First-principles data

compound; symmetry; functional; remark; energy of formation [eV/atom]
RbGaBiH; P3m1; PET-MAD-S 1.6+D3(BJ) (machine-learned potential); -; -0.37
NiCoSi₂; Pmc2₁; r²SCAN+rVV10; doubtful: it includes the strain energy of another functional's geometry; -0.48
LaCa₄; R3̄m; DFT (r2SCAN); -; 0.04
Cu₄ScY₅; P4/mmm; PET-OMat-S (machine-learned potential); -; -0.18
SnTiBa₂O₆; Fm3̄m; DFT (r2SCAN); -; -2.98
monoclinic yttrium niobate; -; SevenNet-0 (machine-learned potential); -; -3.13
BaAu2SnSe3S; P1; hybrid DFT (HSE06); -; -0.82
PbSnZnRh₄Fe; I4̄m2; hybrid DFT (HSE06); doubtful: it includes the strain energy of another functional's geometry; -0.49
NiFe₃Mn₄Ge₄; Imm2; SevenNet-0 (machine-learned potential); -; -0.14
AgNaF₂; R3̄m; DFT (LDA); doubtful: it includes the strain energy of another functional's geometry; -1.92
C₁₆N₈H₄₈Br₃Cl; P1; DFT (r2SCAN); -; -0.29
RhPt2Zn; R-3m; DFT (r2SCAN); -; -0.24